Calculated properties

Co4ZrNbGe4 (space group Cmmm)
functional: PBEsol
near-Fermi-level density of states (DOS, window half-width ≈ 0.4 eV): 0.716 states/eV per atom
G_VRH: 85.17 GPa
modulus of elasticity (Hill average): 222.0 GPa
maximum phonon frequency at Γ (simulation cell): 365.9 1/cm
mixing enthalpy with respect to I4/mmm Co₂ZrGe₂ and I4/mmm Co₂NbGe₂: 0.537 meV per atom
polycrystalline Poisson's ratio ν (Hill average): 0.303

LaAg₂Sn (space group P6₃/mmc)
functional: PBEsol
atomic volume: 23.2 Å^3/atom

CoNiW₂P₄(11-20) (space group P-3m1), film 8.2 angstroms in thickness
functional: HSE06
WF: 5.00 eV

NaRaIrH₆(1 1 0) (space group F-43m), film 11.2 angstroms in thickness
functional: r²SCAN
specific surface energy: 0.37 J/m^2

tantalum triselenide (space group P2₁/m), Fe_Ta center (site 2 of 2), substitution level 1/8
functional: r²SCAN+rVV10
lattice parameter along the a axis: 9.861 Å
unit-cell edge length b: 3.499 Å
length of lattice vector c: 10.54 Å
mean dopant-site bond length (CN = 8): 2.720 Å
volume change per atom: -0.296 %

Zr₂InN MAX phase
functional: LDA
near-Fermi-level density of states (DOS, window half-width ≈ 0.4 eV): 0.404 states/eV per atom

La₃Cu(1 1 0) (space group P4/mmm), film 7.7 angstroms in thickness
functional: HSE06
calculated bandgap: 0.00 eV

Ti₂W(1 1 0) (space group I4/mmm), film 9.0 angstroms in thickness
functional: v2-sregTM
WF: 4.72 eV

Cs₂PtH₄(1 0 0) (space group P4₂/mnm), film 15.2 angstroms in thickness
functional: vdW-DF3-opt1
ionization potential: 4.41 eV

CaMg₂Au₂ (space group P2/m), Pd_Au center, substitution level 1/12
functional: PBEsol
substitution energy: 0.03 eV

MgNbFeNi (space group F-43m)
functional: BEEF-vdW
atomic volume: 14.1 Å^3/atom

stannic oxide (space group Fd-3m)
functional: PBEsol
polycrystalline longitudinal sound velocity: 5.374 km s⁻¹
transverse wave speed c_T in a polycrystalline solid: 3.122 km s⁻¹
Θ_D (elastic): 418.8 K
lab value: SnO2 (cassiterite, P42/mnm): transverse speed of sound = 3.4 km/s; SnO2 (rutile, P42/mnm): longitudinal speed of sound = 7.062 km/s (298 K, Hill average from single-crystal constants, ultrasonic pulse), Debye temperature = 563 K

Au2Ag2In (space group R3m), neutral Au-on-Ag antisite (next to 9 Ag and 3 Au), 35-atom cell, from the pure elements
functional: r²SCAN+D3(BJ)-ATM
formation enthalpy: -0.11 eV

MgZn₆O₇ (space group R3m), V_Zn⁰ center (site 1 of 6), periodic cell with 42 atoms
functional: r²SCAN+D3(BJ)
M_tot per cell: 1.966 μB
maximum local spin moment: 0.363 μB

Cs₃FeBr₅ (space group I4/mcm)
functional: r²SCAN
lattice parameter along the a axis: 9.711 Å
length of lattice vector c: 15.14 Å
lab value: a = 9.6, c = 15.35 Å (Cs3CoCl5 type, powder, X-ray diffraction)

Zr₄Au₄Al₃Ga (space group P-43m)
functional: HSE06
electron band mass: 0.34 m0

rhombohedral indium(III) oxide(11-20), film 5.5 angstroms in thickness
functional: PBEsol
ionization potential: 6.54 eV
lab value: In2O3 (Ia-3): ionisation energy = 8.15 eV

L21 MnCo₂Ge, Mg_Ge center, substitution level 1/8
functional: PBEsol
substitution energy: 1.23 eV

CaHf₄Zn₅(1 1 0) (space group P4/mmm), film 4.7 angstroms in thickness
functional: PET-OMAD-S (machine-learned potential)
specific surface energy: 1.53 J/m^2

AuAg₄ (space group I4/m)
functional: HSE06
near-Fermi-level density of states (DOS, window half-width ≈ 0.2 eV): 0.226 states/eV per atom

Ba6HfO8 (space group Fm-3m), neutral O vacancy (5-fold site), 30-atom cell, from the pure elements
functional: r²SCAN
formation enthalpy: 6.07 eV

GaAlAsSb(0 1 0) (space group Cm), film 5.3 angstroms in thickness
functional: r²SCAN
nearest-neighbor distance averaged over all atoms: 2.662 Å
height difference between the highest and lowest nuclei in the film: 3.643 Å
shortest interatomic distance: 2.555 Å

NbPt3 (space group Pmmn)
functional: LDA
near-Fermi-level density of states (DOS, window half-width ≈ 0.4 eV): 0.604 states/eV per atom

A15 V3Au (space group Pm-3n), Pt substituting for Au, 1 in 8
functional: PBEsol
lattice parameter along the a axis: 4.800 Å
mean dopant-site bond length (CN = 12): 2.655 Å
volume change per atom: -0.379 %